With r²SCAN, we obtain for As on Ga's site next to Be on Ga's site in zinc-blende GaAs (F-43m) (charge -1) (remark: such values missed their lab check; one k-point can split like atoms by about 0.3 eV) an initial-state As 3d core-level binding energy shift relative to the pristine crystal for an atom 1.4 Å from the defect center of -0.23 eV, an initial-state As 3d core-level binding energy shift relative to the pristine crystal for an atom 2.0 Å from the defect center of 0.64 eV, an As 3d binding-energy shift from the defect-free crystal in the initial-state approximation (average of 2 atoms 3.0 Å from the defect center) of -0.45 eV, an As 3d binding-energy shift from the defect-free crystal in the initial-state approximation (average of 2 atoms 3.2 Å from the defect center) of -0.12 eV, an initial-state As 3d core-level binding energy shift relative to the pristine crystal for an atom 4.1 Å from the defect center of -0.47 eV and an initial-state As 3d core-level binding energy shift relative to the pristine crystal for an atom 4.4 Å from the defect center of -0.21 eV.